compound  system  functional  remark  total reaction energy of the layer divided by its number of molecules [eV]  adsorption reaction energy of the weakest-bound molecule in the layer (negative = exothermic) [eV]
amorphous Si3N4 film surface with NH2 and NH site densities of 4.3 and 4.3 nm⁻², respectively  full inhibitor layer of benzaldehyde (bound by benzaldehyde + H* → C7H7O*), 1.16 nm² periodic slab, molecular surface concentration 4.3 nm⁻²  ωB97M-V//r2SCAN+rVV10  r2SCAN+rVV10 missed its lab check on layers' densities and losses; one patch of a glass that a learned potential made; the slab has a lower form; this layer may not form  -1.03  -0.97
bare amorphous HfO2  full inhibitor layer of aniline (bound by aniline → C6H6N* + H*), 1.19 nm² cell, 1.7 molecules per nm²  optB88-vdW//r2SCAN+rVV10  r2SCAN+rVV10 missed its lab check on layers' densities and losses; one patch of a glass that a learned potential made  -1.96  -2.32